Computed values

1. 211 MAX phase AlNb2C: PET-OMat-S (machine-learned potential) formation energy -0.53 eV per atom
2. Mg2TlInH6 in P4/mmm, 1 + 1 superlattice: DFT-PBE formation energy 0.10 eV per atom
3. chalcopyrite magnesium germanium phosphide: DFT-PBEsol formation energy -0.30 eV per atom
4. Cd2SrAs2 in P-3m1: DFT (r2SCAN) formation energy -0.78 eV per atom